Computed values

ferrous sulfide (FeS) (#129), ε_[100] = -2%, uniaxial by DFT (LDA) (remark: without LO-TO splitting) => highest zone-center phonon frequency 437 cm⁻¹
InSnI<sub>2</sub>Br (#8) by DFT-HSE06 => computed band gap 2.12 eV